When the (-121) surface of Cs4Ga2(NH2)(OH)2F7 (P1) is calculated with r²SCAN (remark: perhaps lowered by a distortion), the surface energy is 0.20 J/m2.

We ran r2SCAN+U+rVV10 on the (10-1) facet of MoVCuO6 (#12) and found that its surface energy is 0.65 J/m2.

We ran r²SCAN on the (02-21) surface of LaMg2Ni9 (R-3m) and found that its surface energy is 1.77 J/m2.

When the (001) facet of Al3GaCuLi3Ge8N16 (#1) is calculated with r²SCAN (remark: may be polar), the surface energy is 2.16 J/m2.

We ran r²SCAN on the (10-11) facet of Dy15SbO24 (#146) and found that its surface energy is 1.23 J/m2.

When the (102) surface of SbSeBr (P21/m) is calculated with r2SCAN+D4 (remark: perhaps lowered by a distortion), the surface energy is 0.12 J/m2.

When the (011) facet of GaPd2Ge (#11) is calculated with r²SCAN, the surface energy is 1.06 J/m2.

When the (110) facet of Au12Ti (#204) is calculated with r²SCAN, the surface energy is 0.93 J/m2.

We ran r2SCAN+rVV10 on the (100) facet of Cd2HgSeS2 (#36) and found that its surface energy is 0.39 J/m2.

We ran r2SCAN+rVV10 on the (210) facet of RuSc4Cl6 (#55) (remark: may be polar) and found that its surface energy is 0.27 J/m2.

We ran r²SCAN on the (100) facet of SiSe2 (#122) and found that its surface energy is 0.08 J/m2.

We ran r²SCAN on the (001) facet of TaTi2B4 (#44) and found that its surface energy is 3.28 J/m2.

When the (110) surface of Ca2AlTaO6 (P21/c) is calculated with r²SCAN, the surface energy is 1.48 J/m2.

We ran r²SCAN on the (001) surface of V3Ni10Si (C2/m) and found that its surface energy is 1.97 J/m2.

When the (001) facet of Zr8Hf7PbO32 (#121) is calculated with r²SCAN, the surface energy is 1.36 J/m2.

When the (01-1) facet of Al3Ga5GeO14 (#1) is calculated with r²SCAN, the surface energy is 1.12 J/m2.

When the (11-3) surface of LiLa2RuO6 (P21/c) is calculated with r²SCAN, the surface energy is 1.16 J/m2.

We ran r²SCAN on the (10-12) surface of LaAlN2 (P3121) and found that its surface energy is 1.84 J/m2.

When the (11-2) surface of Sc4TaC4 (C2/m) is calculated with GGA-PBEsol, the surface energy is 1.43 J/m2.

We ran r²SCAN on the (100) surface of Ca3AgO (Pm-3m) and found that its surface energy is 0.61 J/m2.

When the (110) facet of CdMg2S3 (#139) is calculated with r²SCAN, the surface energy is 0.44 J/m2.

When the (101) facet of WTaNa5Se8 (#81) is calculated with r2SCAN+rVV10, the surface energy is 0.28 J/m2.

When the (11-20) surface of InNbO3 (R3m) is calculated with r2SCAN+rVV10, the surface energy is 0.63 J/m2.

When the (201) surface of ZrTaIr2SnSb (P-4m2) is calculated with GGA-PBEsol (remark: may be polar), the surface energy is 2.10 J/m2.